Simulation summary

Compound	Space group	Theory	Formation energy per atom [eV per atom]
K$_{2}$ZrS$_{3}$	Cmc2$_{1}$	r²SCAN+rVV10	-1.72